Computed values

Within rev-vdW-DF2//r2SCAN+rVV10, the reaction Mo(NMe2)3* + H2 → MoH(NMe2)2* + HNMe2 on amorphous Si3N4 with 4.3 NH2 and 4.3 NH per nm², carrying the product of N-H* + Mo(NMe2)4 → N-Mo(NMe2)3* + HNMe2 (A = 1.16 nm² per cell) (remark: not checked against measurements; its edge-sharing tetrahedra may be unusually reactive; one patch of a glass that a learned potential made; the reference surface relaxed to a lower form; the slab has a lower form) is found to have an activation barrier (from the adsorbed state) of 1.04 eV, a transition-state energy (relative to the separated reactants) of 0.98 eV and a reaction energy (from the separated reactants to the separated products, with the surface annealed) of 0.87 eV. The etch step (*O)SiF3 + HF(g) + H2O(g) → *OH + H2O(g) + SiF4(g) (HF breaking the last Si-O back bond, with H2O as the proton's relay; once the site has reacted with 2 HF) on amorphous SiO2 with 4.1 OH per nm² (at a site where one Si atom starts bonded to F at 1.56, F at 1.57, F at 1.57, O at 1.60 Å, 1.45 nm² cell) was studied in rev-vdW-DF2//r2SCAN+rVV10 (remark: r2SCAN+rVV10 missed its lab check on barriers; a higher saddle may lie on the way; a lower path may exist; one patch of a glass that a learned potential made; one site of one small amorphous model; the saddle covers only a later part of the step; the saddle covers only part of the step; the surface is metastable, as it has a lower form), where its activation barrier (from the adsorbed state) equals 0.69 eV, its transition-state energy (relative to the separated reactants) equals -0.40 eV, its reverse barrier (from the adsorbed products) equals 0.38 eV and its overall barrier (largest rise from any state to a later one, desorption included) equals 0.82 eV. Within RPBE//r2SCAN+rVV10, the reaction RuCp2 → C10H9Ru* + H* (dissociative adsorption) on Ru(0001) clean surface (A = 1.01 nm² per surface cell) (remark: r2SCAN+rVV10 missed its lab check on barriers) is found to have an activation barrier (from the adsorbed state) of 0.17 eV, a transition-state energy (relative to the separated reactants) of 0.82 eV, a reverse barrier of 0.76 eV and an overall barrier (largest rise from any state to a later one) of 0.82 eV. Within RPBE//r2SCAN+rVV10, the reaction C3H9Si* + H2 → C3H10Si + H* at a full inhibitor layer of chlorotrimethylsilane (bound by SiMe3Cl → SiC3H9* + Cl*; 2.0 per nm²) on bare Mo(110) (1.54 nm² cell) (remark: r2SCAN+rVV10 missed its lab check on layers' densities and losses; a barrierless path may exist; the products lie above the transition state; the saddle covers only an earlier part of the step) is found to have an activation barrier (from the adsorbed state) of 0.29 eV and a transition-state energy (relative to the separated reactants) of 0.40 eV. The reaction BH3(g) → BH2* + H* (dissociative adsorption) at two neighbouring atoms of a step's edge (bare Si and bare Si) on otherwise H-covered Si(001)-2×1 with unrebonded SB steps (4.73 nm² cell) was studied in HSE06-D3(BJ)//r2SCAN+rVV10 (remark: r2SCAN+rVV10 missed its lab check on barriers; a barrierless path may exist; a spin crossing wasn't calculated; the saddle may be that of another motion), where its activation barrier (from the adsorbed state) equals 0.01 eV, its transition-state energy (relative to the separated reactants) equals -1.14 eV and its reverse barrier equals 0.97 eV. The reaction SiH4 → SiH3* + H* on dimerized Ge(100)-(2×1) surface saturated with one H atom per dimer atom (A = 1.28 nm² per cell) was studied in rev-vdW-DF2//r2SCAN+rVV10 (remark: r2SCAN+rVV10 missed its lab check on barriers), where its activation barrier (from the adsorbed state) equals 1.69 eV and its transition-state energy (relative to the separated reactants) equals 1.50 eV. The reaction Mo(MeCp)(CO)2(NO) → Mo(MeCp)(CO)2* + NO* (Mo(MeCp)(CO)2(NO) = dicarbonyl(methylcyclopentadienyl)(nitrosyl)molybdenum) on clean Cu(111) surface (A = 0.88 nm² per cell) was studied in RPBE//r2SCAN+rVV10 (remark: r2SCAN+rVV10 missed its lab check on barriers; a structure isn't fully relaxed), where its activation barrier (from the adsorbed state) equals 0.88 eV and its transition-state energy (relative to the separated reactants) equals 2.07 eV. The reaction O-H* + HfCp(OMe)3 → O-Hf(C5H5)(OMe)2* + MeOH (HfCp(OMe)3 = (cyclopentadienyl)trimethoxohafnium) on a-HfO₂ with an OH site density of 6.7 sites/nm² (A = 1.19 nm² per cell) was studied in rev-vdW-DF2//r2SCAN+rVV10 (remark: r2SCAN+rVV10 missed its lab check on barriers; one patch of a glass that a learned potential made), where its activation barrier (from the adsorbed state) equals 0.78 eV and its transition-state energy (relative to the separated reactants) equals -1.50 eV.